* gas-phase reaction Ir(EtCp)(CO)2 + NH2 → Ir(cyclo[C(CH2CH2)CHCHCHCH])(CO)2 + NH3: PW6B95-D3(BJ)//ωB97X-D3(BJ) (remark: the same calculation in ωB97M-V missed its lab check on transition metals' reaction enthalpies) reaction enthalpy at 298 K -23.1 kJ/mol